DFT results

formula; symmetry; system; method; remark; result
HgN3; P2_1/c, monoclinic; pressure: 1 GPa; rev-vdW-DF2; -; calculated electronic band gap 2.0 eV
Hg4Be3Se2Te5; R3m, rhombohedral; -; SOGGA; -; atomic volume 27 Å3/atom
Lu2Mn2O3Se2; I4/mmm, tetragonal; constrained to the Lu2Fe2O3Se2 lattice; HSE06; doubtful; calculated electronic band gap 0.8 eV
C2H3P; Cmc2_1, orthorhombic; pressure: 1.5 GPa; HSE06+D3; -; calculated electronic band gap 4.2 eV